DFT results

When Ti2MoIn in Fm-3m (spin-orbit: if heavy) is calculated with phonons alone in r2SCAN, at 300 K, the phonon-limited electrical resistivity at 300 K (r2SCAN, including any spin-orbit correction) is 29.65 micro-ohm cm and the r2SCAN electron mean free path at 300 K, including any spin-orbit correction is 5.1 nm. When AlHf$_3$N$_2$ in P6$_3$/mmc (spin-orbit: if heavy) is calculated with the Boltzmann equation for a metal (on r2SCAN's electron-phonon coupling, with PBEsol's spin-orbit correction), the phonon-limited electrical resistivity at 300 K (r2SCAN, including any spin-orbit correction) is 54.31 micro-ohm cm, the lowest principal resistivity ρ$_{min}$ at 300 K (phonon scattering only) is 49.01 micro-ohm cm, the maximum-to-minimum directional resistivity ratio is 1.41, the r2SCAN electron mean free path at 300 K, including any spin-orbit correction is 5.2 nm, the τ$_{Drude}$ (300 K, r2SCAN, SOC-corrected where applicable) is 11.9 fs and the ρ(300 K) for 8 nm × 8 nm wire (r2SCAN, SOC-corrected where applicable) is 67.3 micro-ohm cm. When Li$_3$Mg$_4$Ni in P4/mmm (spin-orbit: if heavy) is calculated with phonons alone in r2SCAN, at 300 K, the phonon-limited electrical resistivity at 300 K (r2SCAN, including any spin-orbit correction) is 9.63 micro-ohm cm and the r2SCAN electron mean free path at 300 K, including any spin-orbit correction is 12.6 nm. When Ca2ZnSi in Amm2 (spin-orbit: if heavy) is calculated with phonons alone in r2SCAN, at 300 K, the phonon-limited electrical resistivity at 300 K (r2SCAN, including any spin-orbit correction) is 34.56 micro-ohm cm and the r2SCAN electron mean free path at 300 K, including any spin-orbit correction is 8.9 nm. We ran phonons alone in r2SCAN, at 300 K on ZrNb$_2$C$_3$ in P$\bar{3}$m1 (spin-orbit: if heavy) and found that its phonon-limited electrical resistivity at 300 K (r2SCAN, including any spin-orbit correction) is 28.53 micro-ohm cm and its r2SCAN electron mean free path at 300 K, including any spin-orbit correction is 4.3 nm. When ZrW$_7$ in P4/mmm (spin-orbit: if heavy) is calculated with the Boltzmann equation for a metal (on r2SCAN's electron-phonon coupling, with PBEsol's spin-orbit correction), the phonon-limited electrical resistivity at 300 K (r2SCAN, including any spin-orbit correction) is 7.49 micro-ohm cm, the lowest principal resistivity ρ$_{min}$ at 300 K (phonon scattering only) is 7.42 micro-ohm cm, the maximum-to-minimum directional resistivity ratio is 1.03, the r2SCAN electron mean free path at 300 K, including any spin-orbit correction is 18.2 nm, the τ$_{Drude}$ (300 K, r2SCAN, SOC-corrected where applicable) is 19.6 fs and the ρ(300 K) for 8 nm × 8 nm wire (r2SCAN, SOC-corrected where applicable) is 22.1 micro-ohm cm. We ran the Boltzmann equation for a metal (on r2SCAN's electron-phonon coupling, with PBEsol's spin-orbit correction) on Hf$_4$N$_3$ in R$\bar{3}$m (spin-orbit: if heavy) and found that its phonon-limited electrical resistivity at 300 K (r2SCAN, including any spin-orbit correction) is 35.96 micro-ohm cm, its lowest principal value of ρ$_e$-ph at 300 K from r2SCAN with any correction for spin-orbit interaction is 28.18 micro-ohm cm, its r2SCAN electrical resistivity anisotropy ratio (max/min, including any SOC correction) is 1.48, its r2SCAN electron mean free path at 300 K, including any spin-orbit correction is 4.6 nm, its Drude scattering time τ at 300 K is 7.8 fs and its ρ(300 K) for 8 nm × 8 nm wire (r2SCAN, SOC-corrected where applicable) is 44.5 micro-ohm cm. We ran the Boltzmann equation for a metal (on r2SCAN's electron-phonon coupling, with PBEsol's spin-orbit correction) on Sc$_2$TaC$_2$ in P$\bar{3}$m1 (spin-orbit: if heavy) and found that its phonon-limited electrical resistivity at 300 K (r2SCAN, including any spin-orbit correction) is 16.96 micro-ohm cm, its lowest principal resistivity ρ$_{min}$ at 300 K (phonon scattering only) is 12.28 micro-ohm cm, its maximum-to-minimum directional resistivity ratio is 5.80, its r2SCAN electron mean free path at 300 K, including any spin-orbit correction is 10.8 nm, its τ$_{Drude}$ (300 K, r2SCAN, SOC-corrected where applicable) is 18.1 fs and its ρ(300 K) for 8 nm × 8 nm wire (r2SCAN, SOC-corrected where applicable) is 24.5 micro-ohm cm. When ScHfN$_2$ in R$\bar{3}$m (spin-orbit: if heavy) is calculated with the Boltzmann equation for a metal (on r2SCAN's electron-phonon coupling, with PBEsol's spin-orbit correction), the phonon-limited electrical resistivity at 300 K (r2SCAN, including any spin-orbit correction) is 11.17 micro-ohm cm, the lowest principal value of ρ$_e$-ph at 300 K from r2SCAN with any correction for spin-orbit interaction is 11.06 micro-ohm cm, the r2SCAN electrical resistivity anisotropy ratio (max/min, including any SOC correction) is 1.01, the r2SCAN electron mean free path at 300 K, including any spin-orbit correction is 9.7 nm, the Drude scattering time τ at 300 K is 9.65 fs and the ρ(300 K) for 8 nm × 8 nm wire (r2SCAN, SOC-corrected where applicable) is 25.1 micro-ohm cm. We ran phonons alone in r2SCAN, at 300 K on Ti$_3$GaC in Cmcm (spin-orbit: if heavy) and found that its phonon-limited electrical resistivity at 300 K (r2SCAN, including any spin-orbit correction) is 29.87 micro-ohm cm and its r2SCAN electron mean free path at 300 K, including any spin-orbit correction is 4.3 nm. We ran the Boltzmann equation for a metal (on r2SCAN's electron-phonon coupling, with PBEsol's spin-orbit correction) on Pd$_2$PtAg in R$\bar{3}$m (spin-orbit: if heavy) and found that its phonon-limited electrical resistivity at 300 K (r2SCAN, including any spin-orbit correction) is 13.50 micro-ohm cm, its lowest principal resistivity ρ$_{min}$ at 300 K (phonon scattering only) is 12.27 micro-ohm cm, its maximum-to-minimum directional resistivity ratio is 1.37, its r2SCAN electron mean free path at 300 K, including any spin-orbit correction is 7.7 nm, its τ$_{Drude}$ (300 K, r2SCAN, SOC-corrected where applicable) is 11.1 fs and its ρ(300 K) for 8 nm × 8 nm wire (r2SCAN, SOC-corrected where applicable) is 18.8 micro-ohm cm. When Zr$_3$NbC$_4$ in Cmmm (spin-orbit: if heavy) is calculated with phonons alone in r2SCAN, at 300 K, the phonon-limited electrical resistivity at 300 K (r2SCAN, including any spin-orbit correction) is 19.91 micro-ohm cm and the r2SCAN electron mean free path at 300 K, including any spin-orbit correction is 7.7 nm. We ran the Boltzmann equation for a metal (on r2SCAN's electron-phonon coupling, with PBEsol's spin-orbit correction) on ordered Hf$_{0.8}$Ti$_{0.2}$C in R$\bar{3}$m (spin-orbit: if heavy) and found that its phonon-limited electrical resistivity at 300 K (r2SCAN, including any spin-orbit correction) is 16.22 micro-ohm cm, its lowest principal value of ρ$_e$-ph at 300 K from r2SCAN with any correction for spin-orbit interaction is 15.98 micro-ohm cm, its r2SCAN electrical resistivity anisotropy ratio (max/min, including any SOC correction) is 1.05, its r2SCAN electron mean free path at 300 K, including any spin-orbit correction is 21.2 nm, its Drude scattering time τ at 300 K is 25.66 fs and its ρ(300 K) for 8 nm × 8 nm wire (r2SCAN, SOC-corrected where applicable) is 55.5 micro-ohm cm. We ran the Boltzmann equation for a metal (on r2SCAN's electron-phonon coupling, with PBEsol's spin-orbit correction) on BaHg$_2$Sn$_2$ in P4/nmm (spin-orbit: if heavy) and found that its phonon-limited electrical resistivity at 300 K (r2SCAN, including any spin-orbit correction) is 62.11 micro-ohm cm, its lowest principal resistivity ρ$_{min}$ at 300 K (phonon scattering only) is 47.93 micro-ohm cm, its maximum-to-minimum directional resistivity ratio is 3.18, its r2SCAN electron mean free path at 300 K, including any spin-orbit correction is 4.6 nm, its τ$_{Drude}$ (300 K, r2SCAN, SOC-corrected where applicable) is 5.4 fs and its ρ(300 K) for 8 nm × 8 nm wire (r2SCAN, SOC-corrected where applicable) is 74.0 micro-ohm cm. When Ca$_3$ScPd$_4$ in Pmmm (spin-orbit: if heavy) is calculated with phonons alone in r2SCAN, at 300 K, the phonon-limited electrical resistivity at 300 K (r2SCAN, including any spin-orbit correction) is 10.15 micro-ohm cm and the r2SCAN electron mean free path at 300 K, including any spin-orbit correction is 19.3 nm. When Y2Hf2N3 in R-3m (spin-orbit: if heavy) is calculated with the Boltzmann equation for a metal (on r2SCAN's electron-phonon coupling, with PBEsol's spin-orbit correction), the phonon-limited electrical resistivity at 300 K (r2SCAN, including any spin-orbit correction) is 54.95 micro-ohm cm, the lowest principal value of ρ$_e$-ph at 300 K from r2SCAN with any correction for spin-orbit interaction is 53.92 micro-ohm cm, the r2SCAN electrical resistivity anisotropy ratio (max/min, including any SOC correction) is 1.06, the r2SCAN electron mean free path at 300 K, including any spin-orbit correction is 4.8 nm, the τ$_{Drude}$ (300 K, r2SCAN, SOC-corrected where applicable) is 9.9 fs and the ρ(300 K) for 8 nm × 8 nm wire (r2SCAN, SOC-corrected where applicable) is 73.3 micro-ohm cm. We ran phonons alone in r2SCAN, at 300 K on Y2PdGe in Amm2 (spin-orbit: if heavy) and found that its phonon-limited electrical resistivity at 300 K (r2SCAN, including any spin-orbit correction) is 41.06 micro-ohm cm and its r2SCAN electron mean free path at 300 K, including any spin-orbit correction is 6.7 nm. When TiTa$_3$C$_4$ in I4/mmm (spin-orbit: if heavy) is calculated with the Boltzmann equation for a metal (on r2SCAN's electron-phonon coupling, with PBEsol's spin-orbit correction), the phonon-limited electrical resistivity at 300 K (r2SCAN, including any spin-orbit correction) is 18.34 micro-ohm cm, the lowest principal value of ρ$_e$-ph at 300 K from r2SCAN with any correction for spin-orbit interaction is 17.32 micro-ohm cm, the r2SCAN electrical resistivity anisotropy ratio (max/min, including any SOC correction) is 1.20, the r2SCAN electron mean free path at 300 K, including any spin-orbit correction is 4.7 nm, the Drude scattering time τ at 300 K is 5.4 fs and the ρ(300 K) for 8 nm × 8 nm wire (r2SCAN, SOC-corrected where applicable) is 22.3 micro-ohm cm. When Sc$_3$ZrO in C2/m (spin-orbit: if heavy) is calculated with phonons alone in r2SCAN, at 300 K, the phonon-limited electrical resistivity at 300 K (r2SCAN, including any spin-orbit correction) is 147.73 micro-ohm cm and the r2SCAN electron mean free path at 300 K, including any spin-orbit correction is 1.8 nm. When La3CS2 in C2/m (spin-orbit: if heavy) is calculated with phonons alone in r2SCAN, at 300 K, the phonon-limited electrical resistivity at 300 K (r2SCAN, including any spin-orbit correction) is 48.89 micro-ohm cm and the r2SCAN electron mean free path at 300 K, including any spin-orbit correction is 5.0 nm. We ran phonons alone in r2SCAN, at 300 K on Sc8As4S3 in R-3m (spin-orbit: if heavy) and found that its phonon-limited electrical resistivity at 300 K (r2SCAN, including any spin-orbit correction) is 44.18 micro-ohm cm and its r2SCAN electron mean free path at 300 K, including any spin-orbit correction is 6.1 nm. When Sc2MgO in P63/mmc (spin-orbit: if heavy) is calculated with phonons alone in r2SCAN, at 300 K, the phonon-limited electrical resistivity at 300 K (r2SCAN, including any spin-orbit correction) is 27.04 micro-ohm cm and the r2SCAN electron mean free path at 300 K, including any spin-orbit correction is 7.8 nm. When Sc$_2$HfN$_3$ in Immm (spin-orbit: if heavy) is calculated with the Boltzmann equation for a metal (on r2SCAN's electron-phonon coupling, with PBEsol's spin-orbit correction), the phonon-limited electrical resistivity at 300 K (r2SCAN, including any spin-orbit correction) is 10.09 micro-ohm cm, the lowest principal value of ρ$_e$-ph at 300 K from r2SCAN with any correction for spin-orbit interaction is 9.47 micro-ohm cm, the r2SCAN electrical resistivity anisotropy ratio (max/min, including any SOC correction) is 1.11, the r2SCAN electron mean free path at 300 K, including any spin-orbit correction is 14.2 nm, the τ$_{Drude}$ (300 K, r2SCAN, SOC-corrected where applicable) is 14.9 fs and the ρ(300 K) for 8 nm × 8 nm wire (r2SCAN, SOC-corrected where applicable) is 20.9 micro-ohm cm. When Ta$_8$Ir in R$\bar{3}$ (spin-orbit: if heavy) is calculated with the Boltzmann equation for a metal (on r2SCAN's electron-phonon coupling, with PBEsol's spin-orbit correction), the phonon-limited electrical resistivity at 300 K (r2SCAN, including any spin-orbit correction) is 23.72 micro-ohm cm, the lowest principal resistivity ρ$_{min}$ at 300 K (phonon scattering only) is 22.25 micro-ohm cm, the maximum-to-minimum directional resistivity ratio is 1.23, the r2SCAN electron mean free path at 300 K, including any spin-orbit correction is 4.9 nm, the τ$_{Drude}$ (300 K, r2SCAN, SOC-corrected where applicable) is 8.7 fs and the ρ(300 K) for 8 nm × 8 nm wire (r2SCAN, SOC-corrected where applicable) is 33.1 micro-ohm cm. We ran phonons alone in r2SCAN, at 300 K on Nb13Pd3 in R-3m (spin-orbit: if heavy) and found that its phonon-limited electrical resistivity at 300 K (r2SCAN, including any spin-orbit correction) is 35.35 micro-ohm cm and its r2SCAN electron mean free path at 300 K, including any spin-orbit correction is 3.5 nm. We ran phonons alone in r2SCAN, at 300 K on Nb$_2$CuSi$_2$ in P4/mbm (spin-orbit: if heavy) and found that its phonon-limited electrical resistivity at 300 K (r2SCAN, including any spin-orbit correction) is 74.54 micro-ohm cm and its r2SCAN electron mean free path at 300 K, including any spin-orbit correction is 1.8 nm. When LaZnGa3 in I4mm (spin-orbit: if heavy) is calculated with phonons alone in r2SCAN, at 300 K, the phonon-limited electrical resistivity at 300 K (r2SCAN, including any spin-orbit correction) is 23.48 micro-ohm cm and the r2SCAN electron mean free path at 300 K, including any spin-orbit correction is 10.8 nm. When Sc$_3$SnSb$_2$ in Cmcm (spin-orbit: if heavy) is calculated with the Boltzmann equation for a metal (on r2SCAN's electron-phonon coupling, with PBEsol's spin-orbit correction), the phonon-limited electrical resistivity at 300 K (r2SCAN, including any spin-orbit correction) is 60.96 micro-ohm cm, the lowest principal resistivity ρ$_{min}$ at 300 K (phonon scattering only) is 39.93 micro-ohm cm, the maximum-to-minimum directional resistivity ratio is 2.24, the r2SCAN electron mean free path at 300 K, including any spin-orbit correction is 9.0 nm, the τ$_{Drude}$ (300 K, r2SCAN, SOC-corrected where applicable) is 18.6 fs and the ρ(300 K) for 8 nm × 8 nm wire (r2SCAN, SOC-corrected where applicable) is 69.6 micro-ohm cm. When Hf$_3$C$_2$N in Immm (spin-orbit: if heavy) is calculated with the Boltzmann equation for a metal (on r2SCAN's electron-phonon coupling, with PBEsol's spin-orbit correction), the phonon-limited electrical resistivity at 300 K (r2SCAN, including any spin-orbit correction) is 11.53 micro-ohm cm, the lowest principal value of ρ$_e$-ph at 300 K from r2SCAN with any correction for spin-orbit interaction is 10.63 micro-ohm cm, the r2SCAN electrical resistivity anisotropy ratio (max/min, including any SOC correction) is 1.17, the r2SCAN electron mean free path at 300 K, including any spin-orbit correction is 12.4 nm, the τ$_{Drude}$ (300 K, r2SCAN, SOC-corrected where applicable) is 12.6 fs and the ρ(300 K) for 8 nm × 8 nm wire (r2SCAN, SOC-corrected where applicable) is 18.6 micro-ohm cm. When Hf$_2$CBi in P6$_3$/mmc (spin-orbit: if heavy) is calculated with the Boltzmann equation for a metal (on r2SCAN's electron-phonon coupling, with PBEsol's spin-orbit correction), the phonon-limited electrical resistivity at 300 K (r2SCAN, including any spin-orbit correction) is 22.33 micro-ohm cm, the lowest principal value of ρ$_e$-ph at 300 K from r2SCAN with any correction for spin-orbit interaction is 16.83 micro-ohm cm, the r2SCAN electrical resistivity anisotropy ratio (max/min, including any SOC correction) is 3.82, the r2SCAN electron mean free path at 300 K, including any spin-orbit correction is 6.1 nm, the τ$_{Drude}$ (300 K, r2SCAN, SOC-corrected where applicable) is 7.8 fs and the ρ(300 K) for 8 nm × 8 nm wire (r2SCAN, SOC-corrected where applicable) is 25.0 micro-ohm cm. We ran phonons alone in r2SCAN, at 300 K on Sc$_2$AsSe in C2/m (spin-orbit: if heavy) and found that its phonon-limited electrical resistivity at 300 K (r2SCAN, including any spin-orbit correction) is 19.72 micro-ohm cm and its r2SCAN electron mean free path at 300 K, including any spin-orbit correction is 8.3 nm. We ran phonons alone in r2SCAN, at 300 K on Ti3CAs in Cmcm (spin-orbit: if heavy) and found that its phonon-limited electrical resistivity at 300 K (r2SCAN, including any spin-orbit correction) is 33.85 micro-ohm cm and its r2SCAN electron mean free path at 300 K, including any spin-orbit correction is 5.7 nm.